Calculated properties

Crystal, Space group, Theory, Density of states within about 0.2 eV of the Fermi energy [states/eV per atom]
Ir7Rh, Fm-3m, OFR2, 0.971